## MoO3 (molybdenum(VI) oxide), two-dimensional structure, +1% biaxial strain in its plane
DFT-r2SCAN results
E_vac − E_VBM: 8.95 eV

## SnPtS4, two-dimensional structure
DFT-PBE results
E_vac − E_VBM: 6.30 eV

## CaCdCl4, two-dimensional structure
r2SCAN+D3(BJ) results
E_vac − E_VBM: 8.42 eV

## BiSb3S6, sheet
DFT (LDA) results
E_vac − E_VBM: 6.08 eV

## MoS2, sheet
DFT-PBE results
E_vac − E_VBM: 5.92 eV

## GeSnS4, two-dimensional structure, on the lattice of GeSnSe4
DFT-PBEsol results
E_vac − E_VBM: 6.84 eV

## ScSbSeTe2, two-dimensional structure, on the lattice of AsSbSeTe2
DFT-HSE06 results
E_vac − E_VBM: 5.54 eV

## NiF2 (nickel(II) fluoride), two-dimensional structure
DFT-HSE06 results
E_vac − E_VBM: 9.82 eV